First-principles data

ZnGeO$_{3}$ ilmenite by DFT-r2SCAN → volume 9.9 Å³/atom